| Formula | Symmetry | Method | Result |
|---|---|---|---|
| TlNbF6 | R-3 | r2SCAN+rVV10 | bulk modulus K 26 GPa |
| MgTa2F12 | R-3 | DFT-r2SCAN | net magnetic moment μ 0.0 Bohr magnetons per atom |